Calculated properties

Task: estimate the PBEsol result for KH2OCl in Pmma, orthorhombic.
Answer: Debye characteristic temperature from elastic data 246.2 K

Task: estimate the PBEsol result for ZrIrSi in Pnma, orthorhombic (on the lattice of NbIrSi).
Answer: Debye characteristic temperature from elastic data 476.2 K

Q: What does r2SCAN give for TiPtSi in P-62m, hexagonal?
A: The Debye characteristic temperature from elastic data is 425.6 K.

Task: estimate the PBEsol result for K2AlGaS4 in C2.
Answer: Debye characteristic temperature from elastic data 191.1 K

Q: What does PBEsol give for MnRh2Al4 in P4/mmm (on the lattice of MnRh2Cd4)?
A: The Debye characteristic temperature from elastic data is 328.5 K.

Task: estimate the PBEsol+U result for AuScO2 in R-3m, rhombohedral.
Answer: Debye characteristic temperature from elastic data 322.4 K

Q: What does r2SCAN give for PtNiCu3Al5 in P4mm, tetragonal (remark: doubtful)?
A: The Debye characteristic temperature from elastic data is 401.7 K.

Q: What does PBEsol give for BaP2HfO6 in R-3, rhombohedral?
A: The Debye characteristic temperature from elastic data is 357.0 K.

Task: estimate the r2SCAN result for TiCoAl2 in P4/mmm, tetragonal.
Answer: Debye characteristic temperature from elastic data 616.0 K

Q: What does r2SCAN give for Au2PbGa2 in P6_3/mmc, hexagonal (remark: doubtful)?
A: The Debye characteristic temperature from elastic data is 142.0 K.

Q: What does PBEsol give for La2ZrN2Se2 in I4/mmm, tetragonal?
A: The Debye characteristic temperature from elastic data is 377.9 K.

Q: What does GFN1-xTB (tight binding) give for PbGe11 in C222, orthorhombic?
A: The Debye characteristic temperature from elastic data is 262.4 K.

Q: What does PBEsol give for Zn5SeTe4 in I-4, tetragonal?
A: The Debye characteristic temperature from elastic data is 233.0 K.

Task: estimate the r2SCAN result for TiFeCoGe in F-43m, cubic.
Answer: Debye characteristic temperature from elastic data 470.2 K

Q: What does r2SCAN give for PuSe in Pm-3m?
A: The Debye characteristic temperature from elastic data is 211.8 K.

Q: What does PET-MAD-S 1.6 (machine-learned potential) give for B4AlP3Sb2 in Imm2?
A: The Debye characteristic temperature from elastic data is 576.3 K.